With r2SCAN, with a whole hole, we obtain for monoclinic gallium oxide (element: O, hole: whole) a first inflection point of the O K-edge with a full core hole of 533.5 eV, an O K-edge first-peak energy with a full core hole of 534.7 eV, a full-core-hole (FCH) O 1s photoabsorption cross section at the lowest-energy peak of 1.221 Mb and a photon energy of the most intense O 1s NEXAFS resonance with a full core hole of 534.7 eV. With r2SCAN, with a whole hole, we obtain for Cr2TeO6 (P42/mnm) (element: O, hole: whole) a first inflection point of the O K-edge with a full core hole of 531.0 eV, an O K-edge first-peak energy with a full core hole of 531.7 eV, a full-core-hole (FCH) O 1s photoabsorption cross section at the lowest-energy peak of 0.934 Mb and a photon energy of the most intense O 1s NEXAFS resonance with a full core hole of 541.6 eV. With r2SCAN, with a whole hole, we obtain for A-site-ordered perovskite SrCu3Fe4O12 (element: O, hole: whole) (remark: may be 1 to 2 eV off in a magnet with no gap) a first inflection point of the O K-edge with a full core hole of 528.7 eV, an O K-edge first-peak energy with a full core hole of 529.4 eV and a photon energy of the most intense O 1s NEXAFS resonance with a full core hole of 542.5 eV.